formula & symmetry & method & result \\
\hline
trigonal CrPtNiO$_6$ & P$\bar{3}$1c, trigonal & r2SCAN+U & ρλ product along the least favorable axis 84.7 ×10⁻¹⁶ Ω m²; degree of transport spin polarisation -100 % \\
La4AuGa3 & Pmm2 & r2SCAN & ρλ product along the least favorable axis 40.1 ×10⁻¹⁶ Ω m² \\
Ca4PtIn & C2/c & r2SCAN & ρλ product along the least favorable axis 36.7 ×10⁻¹⁶ Ω m² \\
orthorhombic ordered Ba$_{0.5}$Sr$_{0.5}$Si$_2$ & C222$_1$, orthorhombic & r2SCAN & ρλ product along the least favorable axis 805 ×10⁻¹⁶ Ω m² \\
monoclinic Al$_2$Ga$_7$Zn$_2$ & C2/m, monoclinic & r2SCAN & ρλ product along the least favorable axis 13.3 ×10⁻¹⁶ Ω m² \\
orthorhombic Ir$_8$Y$_3$B$_6$ & Fmmm, orthorhombic & r2SCAN & ρλ product along the least favorable axis 128 ×10⁻¹⁶ Ω m² \\
La2Zn6In & P-3m1 & r2SCAN & ρλ product along the least favorable axis 18.3 ×10⁻¹⁶ Ω m² \\
Ni2CuB & C2/m & r2SCAN & ρλ product along the least favorable axis 16.5 ×10⁻¹⁶ Ω m² \\